At the r2SCAN level, an In atom (neighbours O at 2.05, 2.15, 2.21, 2.25 and 2.32 Å; H at 1.94 Å; nearest metal In at 3.01 Å; 1.94 Å from the defect) at an O vacancy holding one H (charge +1; as H on metal; the missing O was bonded to 4 In; nearest metals In at 2.2 Å, In at 2.4 Å, In at 2.6 Å, In at 2.7 Å and Ga at 2.9 Å) in amorphous indium gallium oxide with an atomic In:Ga ratio of 3:1 (remark: not checked against measurements; a learned potential made the glass; without the cell's charged background, about 0.2 eV higher per unit of positive charge; with the core hole its sign may differ) shows an initial-state In 1s core-level shift (CLS) from the mean In binding energy in the defect-free film of 0.09 eV and an initial-state contribution to the In 1s binding energy shift, referenced to the same atom with no defect present of 0.24 eV. According to r2SCAN, an In atom (with a share of the trapped electrons; neighbours O at 2.17, 2.19, 2.20 and 2.25 Å; nearest metal In at 2.94 Å; 1.91 Å from the defect) at an O vacancy holding one H (charge -1; as H on metal; the missing O was bonded to 2 In and 1 Ga; nearest metals In at 1.9 Å, In at 1.9 Å, Ga at 1.9 Å, In at 3.3 Å and Ga at 3.5 Å) in amorphous indium gallium oxide with an atomic In:Ga ratio of 1:2 (remark: not checked against measurements; a learned potential made the glass; metals trap two of the electrons, and in HSE06 such forms are almost never as stable as charge +1; without the cell's charged background, about 0.2 eV higher per unit of positive charge; with the core hole its sign may differ) has an initial-state In 1s core-level shift (CLS) from the mean In binding energy in the defect-free film of 0.32 eV and an initial-state contribution to the In 1s binding energy shift, referenced to the same atom with no defect present of 0.33 eV. At the r2SCAN level, an In atom (bonded to 6 O; 2.95 Å from the defect) at interstitial H (charge -1; as a hydroxyl; nearest metals In at 2.4 Å, In at 2.5 Å, In at 2.6 Å, Zn at 2.6 Å and In at 2.9 Å) in amorphous indium zinc oxide with an atomic In:Zn ratio of 2:1 (remark: not checked against measurements; a learned potential made the glass; the structure isn't a minimum in HSE06; it may ionize in a larger cell; metals trap two of the electrons, and in HSE06 such forms are almost never as stable as charge +1; includes a lasting rearrangement of the glass; without the cell's charged background, about 0.2 eV higher per unit of positive charge; with the core hole its sign may differ) shows an initial-state In 1s core-level shift (CLS) from the mean In binding energy in the defect-free film of -0.22 eV and an initial-state contribution to the In 1s binding energy shift, referenced to the same atom with no defect present of 0.21 eV. At the r2SCAN level, an In atom (bonded to 5 O; to 6 O without the defect; 3.56 Å from the defect) at an O vacancy (charge +2; the missing O was bonded to 2 In and 1 Ga; nearest metals In at 2.0 Å, In at 2.1 Å, Ga at 2.4 Å, In at 2.9 Å and Ga at 3.4 Å) in amorphous In-Ga oxide (In:Ga = 2:1) (remark: not checked against measurements; a learned potential made the glass; includes a lasting rearrangement of the glass; without the cell's charged background, about 0.2 eV higher per unit of positive charge; with the core hole its sign may differ) shows an initial-state In 1s core-level shift (CLS) from the mean In binding energy in the defect-free film of 0.01 eV and an initial-state contribution to the In 1s binding energy shift, referenced to the same atom with no defect present of 0.10 eV.